First-principles data

transition-state theory on ωB97M-V//r2SCAN+rVV10 run on SiO2 (amorphous, Si-CH3 surface density 4.1/nm²), Mo(CO)6 adsorbed, 1.45 nm² supercell, gas pressure 10 Pa (remark: not checked against measurements; one patch of a glass that a learned potential made; the slab may have a lower form) finished: log₁₀ of the equilibrium fractional surface coverage of the undissociated molecule at 250 °C, reactions excluded = -8.0